First-principles data

Task: estimate the r2SCAN result for the La-Cu-Ag-In compound LaCuAgIn (space group F-43m, #216).
Answer: unscreened free-electron (Drude) plasma energy 4.18 eV, lowest plasmon energy 11.67 eV, −ε1/ε2 at 633 nm 0.79, solar absorptance of an opaque sample 40 %, luminous transmittance of a 10 nm thick film 36 % and average imaginary part of the interband relative permittivity (800–2500 nm) 34

Q: What does r²SCAN+rVV10 give for Am3Bi (space group P63/mmc)?
A: The unscreened free-electron (Drude) plasma energy is 2.71 eV, the smallest principal Drude plasma energy ħω_p is 2.52 eV, the lowest plasmon energy is 11.04 eV, the solar absorptance of an opaque sample is 48 %, the luminous transmittance of a 10 nm thick film is 28 % and the spectral extent of optical hyperbolicity is 0.00 eV.

Task: estimate the r2SCAN result for Pd2Pt8Sb (space group C2/m).
Answer: unscreened free-electron (Drude) plasma energy 3.36 eV, smallest principal Drude plasma energy ħω_p 3.21 eV, −ε1/ε2 at 633 nm 0.57, solar absorptance of an opaque sample 28 %, luminous transmittance of a 10 nm thick film 19 % and spectral extent of optical hyperbolicity 0.00 eV

Task: estimate the r²SCAN+rVV10 result for Zr3TaTe8 (space group R-3m).
Answer: unscreened free-electron (Drude) plasma energy 2.62 eV, smallest principal Drude plasma energy ħω_p 0.96 eV, lowest plasmon energy 17.13 eV, solar absorptance of an opaque sample 59 %, luminous transmittance of a 10 nm thick film 63 % and spectral extent of optical hyperbolicity 0.30 eV

Q: What does r2SCAN give for the manganese gold nitride Mn3AuN (space group Pm-3m, #221)?
A: The unscreened free-electron (Drude) plasma energy is 3.24 eV, the lowest plasmon energy is 10.27 eV, the solar absorptance of an opaque sample is 54 %, the luminous transmittance of a 10 nm thick film is 28 % and the average imaginary part of the interband relative permittivity (800–2500 nm) is 14.

Q: What does r2SCAN give for the barium gold gallium silicide Ba2Au4Ga3Si (space group P-4m2, #115)?
A: The unscreened free-electron (Drude) plasma energy is 4.23 eV, the smallest principal Drude plasma energy ħω_p is 2.50 eV, the lowest plasmon energy is 11.10 eV, the −ε1/ε2 at 633 nm is 0.32, the solar absorptance of an opaque sample is 36 % and the luminous transmittance of a 10 nm thick film is 25 %.

Task: estimate the r2SCAN result for the Hf-Zn-In compound HfZnIn2 (space group P4/mmm, #123).
Answer: unscreened free-electron (Drude) plasma energy 5.59 eV, lowest plasmon energy 12.90 eV, solar absorptance of an opaque sample 42 %, luminous transmittance of a 10 nm thick film 14 %, spectral extent of optical hyperbolicity 0.00 eV and average imaginary part of the interband relative permittivity (800–2500 nm) 14

Q: What does r²SCAN+rVV10 give for PdGeTe4 (space group P2/m, #10)?
A: The unscreened free-electron (Drude) plasma energy is 5.59 eV, the smallest principal Drude plasma energy ħω_p is 5.31 eV, the lowest plasmon energy is 17.84 eV, the −ε1/ε2 at 633 nm is 1.4, the solar absorptance of an opaque sample is 22 % and the luminous transmittance of a 10 nm thick film is 20 %.

Q: What does r2SCAN give for LaNiAs2 (space group Cmcm)?
A: The unscreened free-electron (Drude) plasma energy is 4.18 eV, the smallest principal Drude plasma energy ħω_p is 2.03 eV, the lowest plasmon energy is 15.29 eV, the solar absorptance of an opaque sample is 46 %, the luminous transmittance of a 10 nm thick film is 27 % and the spectral extent of optical hyperbolicity is 0.00 eV.

Q: What does r2SCAN give for the cobalt germanide Co5Ge7 (space group I4mm, #107)?
A: The unscreened free-electron (Drude) plasma energy is 2.46 eV, the smallest principal Drude plasma energy ħω_p is 1.90 eV, the lowest plasmon energy is 19.77 eV, the solar absorptance of an opaque sample is 49 %, the luminous transmittance of a 10 nm thick film is 24 % and the spectral extent of optical hyperbolicity is 0.01 eV.

Q: What does r2SCAN give for the Sc-Hf-Rh compound ScHf2Rh (space group Immm, #71)?
A: The unscreened free-electron (Drude) plasma energy is 4.21 eV, the smallest principal Drude plasma energy ħω_p is 3.52 eV, the lowest plasmon energy is 14.64 eV, the −ε1/ε2 at 633 nm is 0.11, the solar absorptance of an opaque sample is 41 % and the luminous transmittance of a 10 nm thick film is 25 %.

Q: What does r2SCAN give for the lanthanum palladium silicide La4Pd3Si (space group Pmm2, #25)?
A: The unscreened free-electron (Drude) plasma energy is 3.02 eV, the smallest principal Drude plasma energy ħω_p is 1.54 eV, the lowest plasmon energy is 11.58 eV, the −ε1/ε2 at 633 nm is 0.14, the solar absorptance of an opaque sample is 45 % and the luminous transmittance of a 10 nm thick film is 31 %.